First-principles data

TbBi₂O₄Br in P4/mmm, no. 123, terbium vacancy (VTb) | DD-RSH-CAM (remark: 4f levels left out) | (+2/+1) CTL above the VBM: 0.50 eV | (+2/+1) CTL below the CBM: 2.34 eV
Cu₂InBSe₄ in I4̄, no. 82, tin-on-indium substitution (SnIn) | HSE06 | (+1/0) CTL above the VBM: 1.15 eV | donor ionization energy (+1/0): 0.57 eV | acceptor ionization energy (0/−1): 1.43 eV | (0/−1) CTL below the CBM: 0.28 eV